SevenNet-l3i5 (machine-learned potential) predicts that TaPt4 [I4/m] has an arithmetic mean of the Voigt and Reuss shear moduli of 60.76 GPa, an aggregate Young's modulus Y (VRH) of 169.0 GPa, a c11 of 326.3 GPa, a c12 of 218.9 GPa, a c13 of 228.8 GPa and a c33 of 316.3 GPa. DFT (PBEsol) predicts that In2GeTe [I-42d] has an arithmetic mean of the Voigt and Reuss shear moduli of 19.04 GPa, an aggregate Young's modulus Y (VRH) of 49.59 GPa, a c11 of 57.84 GPa, a c12 of 34.21 GPa, a c13 of 33.01 GPa and a c33 of 60.13 GPa. MACE-MPA-0 (machine-learned potential) predicts that ZrScRh10 [C2/m] has an arithmetic mean of the Voigt and Reuss shear moduli of 106.5 GPa, an aggregate Young's modulus Y (VRH) of 273.9 GPa, an ω_max(Γ) of the simulation cell of 224.0 1/cm, an enthalpy of mixing ΔH_mix from the Cmmm end members ZrRh5 and ScRh5 of 1.801 meV/atom, a Hill-averaged Poisson ratio of 0.286 and a speed of sound (longitudinal, polycrystalline) of 5.744 km s⁻¹. SevenNet-l3i5 (machine-learned potential) gives LaAlF6 [Fm-3m] an arithmetic mean of the Voigt and Reuss shear moduli of 27.94 GPa, an aggregate Young's modulus Y (VRH) of 75.11 GPa, a c11 of 192.2 GPa, a c12 of 24.53 GPa, a c44 of 10.45 GPa and a Hill-averaged Poisson ratio of 0.344. PET-MAD-S 1.6 (machine-learned potential) predicts that IrAg2CuAl4 [P3m1] has an arithmetic mean of the Voigt and Reuss shear moduli of 42.79 GPa, an aggregate Young's modulus Y (VRH) of 115.1 GPa, a c11 of 202.2 GPa, a c12 of 99.72 GPa, a c13 of 67.76 GPa and a c33 of 234.7 GPa. DFT (PBEsol) predicts that CdIn4Bi4S [R3m] has an arithmetic mean of the Voigt and Reuss shear moduli of 13.84 GPa, an aggregate Young's modulus Y (VRH) of 36.93 GPa, a c11 of 58.12 GPa, a c12 of 28.56 GPa, a c13 of 24.43 GPa and a c33 of 63.26 GPa. DFT (PBEsol) gives Cs2KLa3Te3Se3 [P1] an arithmetic mean of the Voigt and Reuss shear moduli of 15.91 GPa, an aggregate Young's modulus Y (VRH) of 40.40 GPa, an ω_max(Γ) of the simulation cell of 153.8 1/cm, an enthalpy of mixing ΔH_mix from the C2/m end members Cs2KLa3Te6 and Cs2KLa3Se6 of 6.301 meV/atom, a Hill-averaged Poisson ratio of 0.270 and a speed of sound (longitudinal, polycrystalline) of 3.183 km s⁻¹. HSE06 hybrid DFT predicts that Sr2FeO2F2 [I4/mmm] has an arithmetic mean of the Voigt and Reuss shear moduli of 48.76 GPa, an aggregate Young's modulus Y (VRH) of 125.0 GPa, a c11 of 177.2 GPa, a c12 of 106.7 GPa, a c13 of 43.86 GPa and a c33 of 141.1 GPa.